First-principles data

| Compound | Space group | Theory | Remark | net spin moment [μB/atom] |
|---|---|---|---|---|
| LiSn$_{3}$ | I4/mmm, no. 139 | r2SCAN | - | 0.00 |
| ScInTe$_{2}$ | R$\bar{3}$m, no. 166 | r²SCAN+rVV10 | - | 0.00 |
| NaCa2SbTe4 | Cm | r2SCAN | - | 0.00 |
| BaGaH$_{5}$ | P6$_{3}$/m, no. 176 | r2SCAN | - | 0.00 |
| NaWO3 | Pm-3m | r2SCAN | - | 0.00 |
| Nb$_{5}$W | P2/m, no. 10 | r2SCAN | - | 0.00 |
| Th$_{2}$Mo$_{2}$C$_{3}$ | C2/m, no. 12 | r2SCAN | - | 0.00 |
| Bi1 Cu2 S4 Y1 | Pm, monoclinic | r2SCAN | - | 0.00 |
| ScRuSb | R$\bar{3}$m, no. 166 | r2SCAN | the magnetic order is undecided | 0.14 |
| NaCa3F6 | R-3m | rev-vdW-DF2 | - | 0.00 |
| KSrBi | P6$_{3}$/mmc, no. 194 | r²SCAN+rVV10 | - | 0.00 |
| Sn2SeS | Pmn21 | rev-vdW-DF2 | - | 0.00 |
| PdCuAl$_{2}$ | Fm$\bar{3}$m, no. 225 | r2SCAN | - | 0.00 |
| PbF$_{3}$ | R$\bar{3}$, no. 148 | PBEsol | - | 0.00 |
| BiBrF$_{2}$ | Aem2, no. 39 | r²SCAN+rVV10 | - | 0.00 |
| Nb$_{3}$B$_{5}$ | P$\bar{6}$2m, no. 189 | r2SCAN | - | 0.00 |
| MgIrAl2 | P42/mnm | PBE | - | 0.00 |
| SrCuBi | P6$_{3}$/mmc, no. 194 | HSE06 | - | 0.00 |
| TiNi$_{3}$H$_{4}$ | Pm$\bar{3}$m, no. 221 | r2SCAN | - | 0.00 |
| BaIn2H2 | P-3m1 | r2SCAN | - | 0.00 |
| potassium trichloride (KCl$_{3}$) | P2$_{1}$/c, no. 14 | r²SCAN+rVV10 | - | 0.00 |
| Sr7NiGe | P-6m2 | PBEsol | - | 0.00 |
| ScNiOsH$_{6}$ | F$\bar{4}$3m, no. 216 | r2SCAN | - | 0.00 |
| RbF$_{2}$ | I4/mmm, no. 139 | r²SCAN+rVV10 | - | 0.00 |